First-principles data

the gas-phase reaction MoOCl4 + Si(OCH3)(OSiH3)3 → MoO(CH3O)Cl3 + SiCl(OSiH3)3, second reactant: a molecular model of a methoxy group; surface modeled: silica / ωB97M-V//ωB97X-D3(BJ) (remark: not checked against measurements) / reaction enthalpy ΔH$_{r}$ (298 K): -22.8 kJ/mol / Gibbs free energy of the products relative to the reactants at 100 °C and 1 bar: -26.2 kJ/mol / Gibbs free energy of the products relative to the reactants at 200 °C and 1 bar: -27.2 kJ/mol / Gibbs free energy of the products relative to the reactants at 300 °C and 1 bar: -28.1 kJ/mol / Gibbs free energy of the products relative to the reactants at 400 °C and 1 bar: -29.1 kJ/mol
gas-phase reaction CdMe2 + H2O → CdMe(OH) + CH4 / r2SCAN-D4//PBE0-D3(BJ) (remark: not checked against measurements) / ΔrH(298 K): -50.8 kJ/mol
gas-phase reaction PH2F → PH + HF / r2SCAN-D4//PBE0-D3(BJ) (remark: not checked against measurements) / ΔrH(298 K): 214.4 kJ/mol
gas-phase reaction ZnMe(iPr) → ZnHMe + propene / ωB97M-V//PBE0-D3(BJ) (remark: not checked against measurements) / ΔrH(298 K): 78.1 kJ/mol / Gibbs free energy of reaction at 298 K and 1 bar: 35 kJ/mol / Gibbs free energy of reaction at 500 K and 1 bar: 4 kJ/mol / Gibbs free energy of reaction at 700 K and 1 bar: -27 kJ/mol
gas-phase reaction BiBr3 + NH3 → BiBr2(NH2) + HBr / CCSD(T)//PBE0-D3(BJ) (remark: not checked against measurements) / ΔrH(298 K): 97.8 kJ/mol
vapor-phase conversion of ZnCl$_{2}$ and SiH$_{2}$Cl$_{2}$ into ZnHCl and SiHCl$_{3}$ by exchange of ligands / PBE0-D3(BJ)//ωB97X-D3(BJ) (remark: not checked against measurements) / reaction enthalpy ΔH$_{r}$ (298 K): 16.5 kJ/mol
protonolysis reaction MoCl$_{5}$(g) + CH$_{3}$OH(g) → Mo(CH$_{3}$O)Cl$_{4}$(g) + HCl(g) / CCSD(T)//ωB97X-D3(BJ) (remark: the same calculation in ωB97M-V missed its lab check on transition metals' reaction enthalpies) / reaction enthalpy ΔH$_{r}$ (298 K): -45.4 kJ/mol
vapor-phase conversion of TaI$_{5}$ and Al(C$_{2}$H$_{5}$)$_{3}$ into Ta(C$_{2}$H$_{5}$)I$_{4}$ and Al(C$_{2}$H$_{5}$)$_{2}$I by exchange of ligands / r2SCAN-D4//ωB97X-D3(BJ) (remark: not checked against measurements) / reaction enthalpy ΔH$_{r}$ (298 K): -48.9 kJ/mol
gas-phase reaction MoOBr3 + SiH4 → Mo(O)HBr2 + SiH3Br / r2SCAN-D4//PBE0-D3(BJ) (remark: not checked against measurements) / ΔrH(298 K): 28.3 kJ/mol
the gas-phase reaction RuF6 + NH3 → RuF5(NH2) + HF / ωB97M-V//PBE0-D3(BJ) (remark: not checked against measurements; the functionals disagree widely; spin-contaminated) / ΔrH(298 K): -143.7 kJ/mol / Gibbs free energy of reaction at 298 K and 1 bar: -146 kJ/mol / Gibbs free energy of reaction at 500 K and 1 bar: -147 kJ/mol / Gibbs free energy of reaction at 700 K and 1 bar: -150 kJ/mol
gas-phase ligand exchange SiH3N(CH3)2 + Al(N(CH3)2)3 → SiH2(N(CH3)2)2 + AlH(N(CH3)2)2 / r2SCAN-D4//ωB97X-D3(BJ) (remark: not checked against measurements) / reaction enthalpy ΔH$_{r}$ (298 K): 8.4 kJ/mol
gas-phase ligand exchange TiCpCl3 + Al(CH3)3 → Ti(CH3)CpCl2 + Al(CH3)2Cl / r2SCAN-D4//ωB97X-D3(BJ) (remark: not checked against measurements) / reaction enthalpy ΔH$_{r}$ (298 K): -4.5 kJ/mol
the gas-phase silylation Rh(C2H4)2Cp + SiH4 → Rh(C2H4)2(SiH3) + CpH / PBE0-D3(BJ)//ωB97X-D3(BJ) (remark: not checked against measurements) / reaction enthalpy ΔH$_{r}$ (298 K): 95.8 kJ/mol
gas-phase reaction BH2(NEtMe) → BH3 + MeN=CHMe / r2SCAN-D4//PBE0-D3(BJ) (remark: not checked against measurements) / ΔrH(298 K): 241.0 kJ/mol
gas-phase reaction Si(OCH3)3(CH2CH2CH3) + Si(OH)(OSiH3)3 → Si(OCH3)2(CH2CH2CH3)(OSi(OSiH3)3) + CH3OH, second reactant: a molecular model of a lone silanol; surface modeled: silica / PBE0-D3(BJ)//ωB97X-D3(BJ) (remark: not checked against measurements) / reaction enthalpy ΔH$_{r}$ (298 K): -39.6 kJ/mol
gas-phase reaction RhI3 + H2 → RhHI2 + HI / PBE0-D3(BJ) (remark: not checked against measurements; a ground state's spin is unsure) / ΔrH(298 K): 51.3 kJ/mol / reaction entropy at a temperature of 298 K and a pressure of 1 bar: 40 J/(mol K)
gas-phase reaction Al(C2H5)I2 → Al(C2H5)I + I / optB88-vdW//PBE0-D3(BJ) (remark: not checked against measurements) / heat of reaction, ΔH, at 298 K: 319.8 kJ/mol
the gas-phase reaction Ni(EtCp)2 + NH3 → Ni(EtCp)(NH2) + EtCpH / ωB97M(2)//PBE0-D3(BJ) (remark: not checked against measurements) / ΔrH(298 K): 150.2 kJ/mol
gas-phase reaction SiH3(vinyl) → SiH2 + C2H4 / ωB97M(2)//PBE0-D3(BJ) (remark: not checked against measurements) / ΔrH(298 K): 229.2 kJ/mol
gas-phase reaction SiCl(CH3)3 + Si(OH)(NH2)3 → Si(CH3)3(OSi(NH2)3) + HCl, second reactant: a molecular model of a silanol on nitride; surface modeled: silicon nitride / PBE0-D3(BJ)//ωB97X-D3(BJ) (remark: not checked against measurements) / reaction enthalpy ΔH$_{r}$ (298 K): -8.5 kJ/mol
abstraction reaction TiI4 + H → TiI3 + HI in the gas phase / PBE0-D3(BJ)//ωB97X-D3(BJ) (remark: the same calculation in ωB97M-V missed its lab check on transition metals' reaction enthalpies) / reaction enthalpy ΔH$_{r}$ (298 K): -63.4 kJ/mol
gas-phase reaction SnMe3(NHiPr) → SnMe3(NH2) + propene / r2SCAN-D4//PBE0-D3(BJ) (remark: not checked against measurements) / ΔrH(298 K): 66.1 kJ/mol
gas-phase reaction Mo(EtCp)2H2 + H2 → Mo(EtCp)H3 + EtCpH / ωB97M-V//PBE0-D3(BJ) (remark: not checked against measurements; unsure, as CCSD(T) disagrees; a ground state's spin is unsure) / ΔrH(298 K): 321.0 kJ/mol / Gibbs free energy of reaction at 298 K and 1 bar: 284 kJ/mol / Gibbs free energy of reaction at 500 K and 1 bar: 258 kJ/mol / Gibbs free energy of reaction at 700 K and 1 bar: 234 kJ/mol
gas-phase reaction Al(CH3O)(CH3)2 → AlH(CH3)2 + HCHO / RPBE//PBE0-D3(BJ) (remark: the same calculation in ωB97M-V missed its lab check) / heat of reaction, ΔH, at 298 K: 190.9 kJ/mol
gas-phase reaction Rh(MeCp)(C2H4)2 + H2 → RhH(C2H4)2 + MeCpH / r2SCAN-D4//PBE0-D3(BJ) (remark: not checked against measurements) / ΔrH(298 K): 167.7 kJ/mol
gas-phase reaction GeCl4 + NH3 → GeCl3(NH2) + HCl / r2SCAN-D4//PBE0-D3(BJ) (remark: not checked against measurements) / ΔrH(298 K): 38.1 kJ/mol
gas-phase reaction SiF3N(CH3)2 → CH3NCH2 + SiHF3 / RPBE//PBE0-D3(BJ) (remark: not checked against measurements) / heat of reaction, ΔH, at 298 K: 122.4 kJ/mol
the gas-phase reaction Ta(OEt)5 + HF → TaF(OEt)4 + EtOH / ωB97M(2)//PBE0-D3(BJ) (remark: not checked against measurements) / ΔrH(298 K): -39.3 kJ/mol
gas-phase reaction GaCp + H2O → Ga(OH) + CpH / CCSD(T)//PBE0-D3(BJ) (remark: not checked against measurements) / ΔrH(298 K): 49.2 kJ/mol
the gas-phase reaction AlMe2(NHMe) → AlHMe2 + HN=CH2 / r2SCAN-D4//PBE0-D3(BJ) (remark: not checked against measurements) / ΔrH(298 K): 211.2 kJ/mol
gas-phase reaction MoCl5 + Si(OH)(OSiH3)3 → Mo(OSi(OSiH3)3)Cl4 + HCl, second reactant: a molecular model of a lone silanol; surface modeled: silica / r2SCAN-D4//ωB97X-D3(BJ) (remark: not checked against measurements) / reaction enthalpy ΔH$_{r}$ (298 K): -38.7 kJ/mol
gas-phase reaction AlCl2(NHiPr) → AlHCl2 + HN=CMe2 / PBE0-D3(BJ) (remark: not checked against measurements) / ΔrH(298 K): 176.3 kJ/mol / reaction entropy at a temperature of 298 K and a pressure of 1 bar: 175 J/(mol K)